DFT results

Task: estimate the PBEsol result for BaTiO3 [Amm2] (+2.4% biaxial strain in the (001) plane).
Answer: longest distance from O to its first shell of neighbours 2.035 Å and strain normal to the (001) plane -1.053 %

Q: What does PBEsol give for KNaBi₂Hf₄O₁₂ [Pmm2, No. 25] (+1% biaxial strain in the (100) plane)?
A: The longest distance from O to its first shell of neighbours is 2.178 Å and the strain normal to the (100) plane is -0.794 %.

Q: What does r²SCAN give for wolframite NiWO₄ (-2.4% uniaxial strain along [001])?
A: The longest distance from O to its first shell of neighbours is 2.124 Å and the mean transverse strain is 0.768 %.

Q: What does PBEsol give for Ta₂O₄S [C2/m, No. 12] (at 6 GPa)?
A: The longest distance from O to its first shell of neighbours is 1.911 Å and the change in volume is -5.281 %.

Q: What does PBEsol give for HfTa₃O₈ [Pmmm, No. 47]?
A: The longest distance from O to its first shell of neighbours is 2.084 Å.

Q: What does PBEsol give for double perovskite Ca₂FeMoO₆ (-1.5% biaxial strain in the (010) plane) (remark: doubtful)?
A: The longest distance from O to its first shell of neighbours is 1.940 Å and the strain normal to the (010) plane is 1.493 %.

Task: estimate the PBE result for Mg₂ZnO₃ [Immm, No. 71].
Answer: longest distance from O to its first shell of neighbours 2.172 Å

Task: estimate the r²SCAN result for H₂MnFeO₄ [Pmc2₁, No. 26] (at 6 GPa).
Answer: longest distance from O to its first shell of neighbours 1.979 Å and change in volume -4.151 %

Q: What does PBEsol give for InGaScAlO₆ [Cm, No. 8] (+3% uniaxial strain along [010])?
A: The longest distance from O to its first shell of neighbours is 2.107 Å and the mean transverse strain is -0.685 %.

Q: What does PBE give for Sr₂MgB₂O₆ [C2/m, No. 12] (+0.75% biaxial strain in the (010) plane)?
A: The longest distance from O to its first shell of neighbours is 1.399 Å and the strain normal to the (010) plane is -0.292 %.

Q: What does r²SCAN give for shcherbinaite (V₂O₅)?
A: The longest distance from O to its first shell of neighbours is 2.031 Å.

Task: estimate the PBEsol result for SnSi2O6 [C222] (+2% uniaxial strain along [010]).
Answer: longest distance from O to its first shell of neighbours 1.623 Å and mean transverse strain -0.659 %